Simulation summary

HSE06 ΔSCF on r²SCAN+rVV10 geometries gives a C atom (bonded to 3 H and C; one of 2 alike) of intact adsorbed AlMe2(OiPr) on Si(100)-(2×1):H,NH2 with one of each on every dimer and all NH2 along the same edge of the row (areal coverage of 0.85 per square nanometer) (remark: not checked against measurements) a core-level C 1s binding-energy shift (relative to C bonded to 3 H and C in gaseous AlMe2(OiPr)) of -1.50 eV.

GGA-PBEsol gives Al-substituting Mo at the [001] symmetric tilt Σ5 (210) grain boundary in CsCl-type RuAl (one segregated atom for every 1.19 nm² of boundary) (remark: not checked against measurements) a Rice-Wang change in the work of separation per solute atom (negative if embrittling) (solute at its most stable site on either fracture surface) of 0.23 eV.

GGA-PBEsol predicts that the band of the bend of OH bonded to Hf and Si (one mode per cell) at the reacting site before the step O-HfCl3* + H2O2 → O-HfCl2(OOH)* + HCl (earlier: HfCl4 binds at O-H and loses Cl as HCl) on α-cristobalite SiO2(101) with a single-silanol density of 4.9 nm⁻² (simulation cell of 1.6 nm²) (remark: not checked against measurements; rough, from few k-points) has an infrared intensity (per cell, summed over both in-plane directions) of 110 km/mol.

HISS predicts that the hydrogen–arsenic complex (H_i–As_Ga) in AsGa (total spin moment of 1 μB in the 0 charge state and 0 μB in the -1 charge state) (remark: one charge is never the lowest (negative U); such values missed their lab check) has a vertical emission energy if radiative (electron capture at charge 0) of 0.32 eV, a vertical photoionization energy (electron release from charge -1) of 0.56 eV, a vertical emission energy if radiative (hole capture at charge -1) of 1.16 eV and a vertical photoionization energy (hole release from charge 0) of 1.40 eV.

rev-vdW-DF2 gives the splitting of surface-bound MoOCl into surface-bound MoCl and one oxygen adatom on the molybdenum/silicon-terminated (110) face of tetragonal MoSi2 (remark: this method puts whole depositions too far uphill) a reaction energy (each species adsorbed separately) of 0.77 eV.

DD-RSH-CAM predicts that the boron interstitial in CdTe has a distance from the B atom to its nearest neighbour, Te (charge +3) of 2.18 Å, a distance from the B atom to its nearest neighbour, Cd (charge +1) of 2.15 Å and a distance from the B atom to its nearest neighbour, Te (charge -1) of 2.14 Å.

rev-vdW-DF2 predicts that Rh in place of one Ni atom 4.3 Å below the Al-terminated NiAl(100) surface has a height of Rh above the clean surface's top atoms of -4.27 Å, a displacement of Rh from the lattice site of 0.03 Å, a distance from Rh to the nearest Al of 2.53 Å, a distance from Rh to the nearest Ni of 2.87 Å, a Bader charge of Rh of -2.51 e and a largest displacement of a host atom of 0.07 Å.

RPBE gives an isolated Zn adatom on 2 ML of pseudomorphic Zn on Cu(100) (remark: not checked against measurements; a lower route may have been missed; a lower site may have been missed; the adatom is metastable, as it's lower once it enters or rearranges the surface; it may sink or react before it hops; the adatom is partly embedded, or the surface buckles under it; probably depends on the cell's size; the added element's arrangement is assumed) a hopping diffusion barrier in the easiest direction of 0.085 eV and a hopping diffusion barrier in the second easiest direction of 0.139 eV.

LAK on r²SCAN geometries gives an O atom (bonded to 2 In and 2 Zn; 3.62 Å from the defect) at an O vacancy (charge +2; the missing O was bonded to 2 In and 2 Zn; nearest metals Zn at 2.1 Å, In at 2.2 Å, In at 2.6 Å, Zn at 2.8 Å and Zn at 3.1 Å) in amorphous In-Ga-Zn-O (In:Ga:Zn = 5:1:6) (remark: such values missed their lab check; a learned potential made the glass) a quadrupole coupling C_Q of ¹⁷O of 1.90 MHz.

r²SCAN predicts that tetragonal O2Ti (P42/mnm) (rutile structure, shear on the (001) plane in the [010] direction, remaining stresses relaxed to zero) (remark: past the first instability in r2SCAN) has a shortest Ti-O distance (among the unstrained crystal's neighbours, at the highest stress) of 1.88 Å and a longest Ti-O distance (among the unstrained crystal's neighbours, at the highest stress) of 2.09 Å.

DFT-LDA gives (Sc, P) co-doped monoclinic HfO2 (P21/c) with 6.25% Sc and 6.25% P on the cation sites (0 GPa, Hf28Sc2P2O64 quasirandom supercell, single configuration) (remark: not checked against measurements) a mean optical permittivity of 4.81.

LAK + Landauer transport gives Sc at the Σ9 symmetric tilt GB in bcc Mo with boundary plane (114) and tilt axis [1-10] (solute in place of Mo, solute density per area 4.75 nm⁻²) (remark: the same calculation in r2SCAN missed its lab check on pure metals' clean boundaries; may not be converged) a specific resistance added to the clean boundary's of 0.11 fΩ m², a specific resistance of 1.07 fΩ m², a mean electron reflection probability of 55.9 % and a Landauer conductance per area of 0.5228 ×10¹⁵ S/m².

HSE predicts that carbon substituted for silicon near the interface of SiO2 with the (11-20) face of 4H-SiC (4-coordinated site (all O) in amorphous SiO2, 2.1 Å away from interface 2) (remark: one site in one model; this method missed its lab check; includes rebonding) has a vertical level above valence band of 4H-SiC (charge +1 to 0) of 2.06 eV, a relaxation energy after the vertical transition (charge +1 to 0) of 0.99 eV and a mass-weighted displacement ΔQ between the charge states (+1/0) of 7.8 amu^½ Å.

LAK on r²SCAN geometries predicts that a Ga atom (bonded to 4 O and 1 H; to 4 O without the defect; 1.94 Å from the defect) at an O vacancy with one H 4.1 Å away (charge +1; as H on metal; the missing O was bonded to 3 Ga; the metals nearest to the vacant site are Ga at 2.2 Å, Ga at 2.6 Å, Ga at 2.9 Å, Ga at 3.1 Å and Ga at 3.1 Å) in amorphous In-Ga oxide (In:Ga = 1:5) (remark: such values missed their lab check; a learned potential made the glass) has a quadrupole coupling C_Q of ⁷¹Ga of -20.8 MHz.

HSE gives the cadmium–boron complex (Cd_Ga–B_Ga) in GaN (charge 0, spin 1/2, about C1 symmetry, nucleus: Ga with 4 N at 1.93 to 2.00 Å, 4.39 Å from the atom with the most spin) a quadrupole coupling eQVzz/h of ⁶⁹Ga of 11.0 MHz, a field-gradient asymmetry η of 0.66, a net spin on the atom (in its Voronoi cell) of 0.010 electrons, a net s spin on the atom (in its PAW sphere) of 0.001 electrons, a net p spin on the atom (in its PAW sphere) of 0.010 electrons and a net d spin on the atom (in its PAW sphere) of 0.002 electrons.

LAK on r²SCAN geometries gives an O atom (bonded to 4 In; 3.45 Å from the defect) at an O vacancy holding one H (charge -1; as H on metal; the missing O was bonded to 4 In; nearest metals In at 2.0 Å, In at 2.3 Å, In at 2.3 Å, In at 2.3 Å and In at 3.6 Å) in amorphous In-Ga oxide (In:Ga = 3:1) (remark: such values missed their lab check; a learned potential made the glass; it may ionize in a larger cell; metals trap two of the electrons, and in HSE06 such forms are almost never as stable as charge +1) a quadrupole coupling C_Q of ¹⁷O of 2.57 MHz.

r²SCAN on r²SCAN+rVV10 geometries predicts that a surface Ir atom (bonded to 9 Ir, and to C of the adsorbate; 1.1 Å below the adsorbate-free surface's top heavy atom) beside intact adsorbed dicobalt hexacarbonyl tert-butylacetylene on (2×2) phase of fcc-site O on Ir(111) at 1/4 ML coverage (areal coverage of 0.98 per square nanometer) (remark: at best metastable, as a reacted form is lower) has a Bader charge of Ir (ground state) of 0.08 e and a Bader charge of Ir (with the core hole, counting its charge) of -0.09 e.

r²SCAN predicts that the hydrogen–vacancy complex (H_i–V_Hf) in monoclinic HfO2 (net spin moment: 0 μB for charge -1, 1 μB for charge -2, metastable defect configuration for charge -2) (remark: one charge is never the lowest (negative U); one vibration describes it poorly; from an extrapolated curve; such barriers missed their lab check, and real ones can be far lower) has a classical capture barrier from the configuration-coordinate curves (electron capture at charge -1) of 0.05 eV and a Marcus capture barrier (electron capture at charge -1) of 0.00 eV.

r²SCAN gives an O atom (bonded to 3 In and 1 Ga; 2.83 Å from the defect) at an O vacancy holding two H (charge 0; as two H on metals; the missing O was bonded to 1 In and 2 Zn; nearest metals Zn at 2.0 Å, In at 2.0 Å, Zn at 2.3 Å, In at 3.2 Å and Ga at 3.5 Å) in amorphous In-Ga-Zn-O (In:Ga:Zn = 3:1:2) (remark: not checked against measurements; a learned potential made the glass; with the core hole its sign may differ) an initial-state O 1s binding-energy shift (relative to its element's mean in the defect-free film) of 0.42 eV and an initial-state O 1s binding-energy shift (relative to the same atom without the defect) of 0.01 eV.

RPBE//rev-vdW-DF2 gives the reaction AlCl3* → AlCl2* + Cl* on Al-terminated Al3Ta(110) precovered with 15.1 F per nm² (1.4 nm² cell) (remark: the surface itself rearranges; counts from the reactant's rearranged layer; the search may have missed a lower arrangement of the layer; may include a further rebuilding of the surface; it binds differently on the clean surface) an energy of the transition state less that on the clean surface, both relative to the gas of 0.61 eV.

LDA on r²SCAN+rVV10 geometries gives V_O at the 180° (010) domain wall in orthorhombic Pca2_1 ZrO2 (no sign change of the tetragonal X2⁻ mode, polar layers in register, net charge 0, defect at fractional position (0.25, 0.25, 0.25) of the nonpolar parent, O site with CN = 4, wall area 54 Å² per defect) (remark: not checked against measurements) a binding energy to the wall (positive if they attract) of -0.020 eV and a size of its energy difference between the two domains of 0.001 eV.

r²SCAN+rVV10 gives the (001) surface of monoclinic WO3, bare at first, after ligand exchange of 1.8 O per nm² at a ratio of 2 Cl per O (cell area 1.08 nm²) a mean Bader charge before the modification (surface W bonded to 1 Cl of the added atoms) of 3.12 e, a mean Bader charge after the modification (surface W bonded to 1 Cl of the added atoms) of 3.08 e, a mean length of the intact back bonds to O before the modification (surface W bonded to 1 Cl of the added atoms) of 1.929 Å and a mean length of the intact back bonds to O after the modification (surface W bonded to 1 Cl of the added atoms) of 1.915 Å.

HSE predicts that carbon replacing oxygen in beta-Ga2O3 (C2/m) (charge -1, spin 1/2, on the O site with 3 Ga at a mean 1.87 Å, about Cs symmetry, nucleus: Ga with 4 O at 1.84 to 1.85 Å, 3.36 Å from the atom with the most spin, mean of 2 alike) has a net spin on the atom (in its Voronoi cell) of 0.000 electrons and a net p spin on the atom (in its PAW sphere) of -0.001 electrons.

r²SCAN on HSE06 geometries predicts that P on In's site next to P on In's site in zinc-blende InP (F-43m) (charge -1, spin 1/2, about C1 symmetry, nucleus: In with 4 P at 2.54 to 2.66 Å, 4.39 Å from the atom with the most spin) (remark: this charge is never the stable one) has a net spin on the atom (in its Voronoi cell) of 0.032 electrons.

r²SCAN gives an ordered alloy with Si on 1 of 8 N sites in TiN (Fm-3m) (neutral Ti8N7Si cell of symmetry Fm-3m, in tension along [100], other stresses relaxed) a distance between the Ti-N neighbours that the load stretches most (at 12.5% tensile strain) of 2.330 Å, a distance between the Ti-N neighbours that the load stretches most (at 15% tensile strain) of 2.424 Å, a distance between the Ti-N neighbours that the load stretches most (at 17.5% tensile strain) of 2.537 Å and a distance between the Ti-N neighbours that the load stretches most (at 20% tensile strain) of 2.691 Å.

HSE06-D3(BJ)//r²SCAN+rVV10 gives the etch reaction MgF2(s) + 2 Hdmae(g) → Mg(dmae)2(g) + 2 HF(g) (dmae = 2-dimethylaminoethoxide) of crystalline MgF2 (P42/mnm) (remark: only r2SCAN+rVV10 has a lab check's verdict) an overall reaction energy per atom removed of 4.06 eV.

r²SCAN gives the gold interstitial in 4H-CSi (4H polytype, -1 charge state, Si site with 4 C neighbors at 1.88–1.89 Å) (remark: such values missed their lab check) an initial-state C 1s binding-energy shift from the perfect crystal (mean over 2 atoms 1.9 Å from the defect's centre) of 0.06 eV, an initial-state C 1s binding-energy shift from the perfect crystal (one atom 2.7 Å from the defect's centre) of -0.93 eV, an initial-state C 1s binding-energy shift from the perfect crystal (one atom 2.8 Å from the defect's centre) of -1.06 eV, an initial-state C 1s binding-energy shift from the perfect crystal (one atom 2.9 Å from the defect's centre, the lower in value of 2 sorts there) of -0.23 eV, an initial-state C 1s binding-energy shift from the perfect crystal (one atom 2.9 Å from the defect's centre, the higher in value of 2 sorts there) of 0.97 eV and an initial-state C 1s binding-energy shift from the perfect crystal (mean over 2 atoms 5.3 Å from the defect's centre) of -0.54 eV.

r²SCAN with HSE06 band edges predicts that calcium replacing yttrium in bixbyite O3Y2 (Wyckoff 8a site with 6 O neighbours, mean distance 2.28 Å, under the most favourable growth conditions, Δμ_Ca = -5.31 eV and Δμ_Y = -8.04 eV relative to the elemental phases) (remark: not checked against measurements) has a formation energy with Fermi level at valence band top (charge +1) of 1.21 eV.

harmonic transition-state theory on RPBE//rev-vdW-DF2 gives the reaction Ni(tmeda)(CH3)Cl* + H* → Ni(tmeda)Cl* + CH4* on Ni(111) (tmeda: tetramethylethylenediamine) (remark: only an estimate, as no saddle converged; further bonds break past the saddle) a log10 of the forward rate constant in s⁻¹ (200 °C, per site at unit coverages) of 2.4, a log10 of the forward rate constant in s⁻¹ (300 °C, per site at unit coverages) of 4.3, a log10 of the forward rate constant in s⁻¹ (400 °C, per site at unit coverages) of 5.6 and a log10 of the backward rate constant in s⁻¹ (300 °C, per site at unit coverages) of -10.3.

r²SCAN+rVV10//rev-vdW-DF2 predicts that CO-precovered Rh(111) (4.0 CO per nm²) with adsorbed CCHCHC (A = 1.01 nm²) (remark: the same calculation in rev-vdW-DF2 missed its lab check on clean surfaces; the slab's lower magnetic state isn't used) has a formation energy (against CH4(g) and H2(g)) of 4.37 eV and a change in adsorption energy from the clean surface (positive if weaker) of 0.04 eV.

B3LYP-D4/C-PCM predicts that INT2 of the aqueous acid hydrolysis of the Si–O bond in the Si(OH)3–OSiH3 cluster (SiO2 model) with H3O⁺ (4 further explicit waters, etchant at 1 mol/L, associative path; at this point: adduct) has a Si-O distance (bond to the leaving group) of 1.844 Å.

harmonic transition-state theory on RPBE//rev-vdW-DF2 gives H2* → 2 H* on the (100) facet of CoSi, Co/Si-terminated and precovered with 17.9 H per nm² (A = 1.17 nm²) (remark: getting through the layer probably has a higher barrier) a log10 of the forward rate constant in s⁻¹ (200 °C) of 7.2, a log10 of the forward rate constant in s⁻¹ (300 °C) of 7.7, a log10 of the forward rate constant in s⁻¹ (400 °C) of 8.0, a log10 of the backward rate constant in s⁻¹ (300 °C, per site at unit coverages) of 13.1 and a log10 of the reaction probability per collision from the gas (300 °C, if the layer doesn't block it) of -4.9.